Calculated properties

cubic Co4 La3 Si4 [#217] by DFT (r2SCAN) → largest atomic magnetic moment 0.96 Bohr magnetons, saturation magnetization 0.00 T, Fermi-level spin polarization magnitude 0.00 %, FM stabilisation energy against the most favourable competing order -55 meV per magnetic atom
Ga3AlBi4 [P-43m], (310) surface by DFT (r2SCAN) (remark: perhaps lowered by a distortion) → surface energy σ 0.53 J m-2